Calculated properties

According to r2SCAN+rVV10, Y2Sc4Te9 in P-3c1 has a NN Sc–Te separation of 2.90 angstrom and a NN Y–Te separation of 3.02 angstrom.